First-principles data

ZnCdMg2Te4 (Cm), -0.75% [010] uniaxial strain
functional: r²SCAN
remark: without LO-TO splitting
highest phonon wavenumber at q = 0 (without LO–TO splitting): 268 cm-1

AlRh3Sr2 (R-3m)
functional: GGA-PBEsol
min. optical phonon freq. at Γ (imag. as negative): 85.17 cm-1
phonon-limited basal-plane resistivity at 300 K: 28.29 micro-ohm cm
phonon-limited electrical resistivity ρ_c at 300 K: 24.09 micro-ohm cm
EPC constant λ: 0.337
electronic MFP λ_e (T = 300 K): 7.270 nm

NbTaBaO6 (Cm), +1.5% [001] uniaxial strain
functional: r²SCAN
min. optical phonon freq. at Γ (imag. as negative): 82.42 cm-1
mean high-frequency relative permittivity: 3.753
long-wavelength index of refraction (isotropic average): 1.937

CaAl2As2 (R-3m), on the lattice of CaIn2As2
functional: r2SCAN0
calculated bandgap: 1.39 eV

CuAu (P-3m1)
functional: WC
electronic density of states near the Fermi level (within about 0.2 eV): 0.318 states/eV per atom
Fermi velocity averaged over the Fermi surface: 10.52 10⁵ m/s

Te2O2I7F (P1)
functional: mTASK
hole effective mass (harmonic mean over directions): 0.896 m₀

Mo3TaTi2 (Cmmm), +1% [100] uniaxial strain
functional: r²SCAN
remark: without LO-TO splitting
highest phonon wavenumber at q = 0 (without LO–TO splitting): 257 cm-1

Hf2ZnN (R-3m), +2.4% biaxial strain in the (0001) plane
functional: r²SCAN
lattice strain perpendicular to the (0001) planes: -1.822 %